DFT results

Crystal; Space group; System; Method; Density of states N(E) averaged over approximately EF ± 0.4 eV [states/eV per atom]
Zr3Ni; Cmcm; Cu substituting for Ni, 1 in 6; BEEF-vdW; 1.123